| crystal | space group | system | method | remark | result |
|---|---|---|---|---|---|
| Rb3LuCl6 | R-3 | - | HSE06 | without LO-TO splitting | highest optical phonon frequency at Γ 265 cm-1 |
| CsNa5H4F2 | No. 65 | - | LDA | - | calculated energy gap 2.94 eV |
| Ga2SeS | R3m | +0.5% uniaxial strain along [1-100] | HSE06+D3(BJ) | - | atomic volume 22.2 A^3/atom |
| GdGaO3 | No. 161 | - | AM05+U+SOC | - | hole eff. mass (directional harmonic avg.) 1.790 m0; maximum spin magnetic moment on a single atom 6.827 μB; maximum absolute local orbital moment 0.008 μB |
| BaCu2P2 | No. 139 | - | GGA-PBEsol | - | atomic volume 18.4 A^3/atom |
| AlB7N8 | P3m1 | - | r²SCAN | without LO-TO splitting | highest optical phonon frequency at Γ 1279 cm-1 |
| Ba2SrS3 | P-3m1 | - | GGA-PBEsol | - | B0 48 GPa |
| RhInO4 | P21/c | - | r²SCAN | - | lowest zone-center optical phonon frequency (negative if imaginary) 101.4 cm-1 |
| Zr3Rh2PdAl3 | No. 189 | - | GGA-PBEsol | - | E_form -0.85 eV atom⁻¹ |
| ordered Mg0.2Cd0.8Te | No. 44 | - | r²SCAN+D3(BJ) | - | one-third of the trace of the high-frequency dielectric tensor 6.861; zero-frequency electronic refractive index (directional average) 2.619 |
| Ni5Pb | No. 155 | - | HSE06 | doubtful | E_form 0.07 eV atom⁻¹ |
| Ir3Rh | No. 123 | - | BEEF-vdW | - | N(E) within ~0.2 eV of EF 1.107 states/eV per atom; Fermi velocity averaged over the Fermi surface 5.228 10⁵ m/s |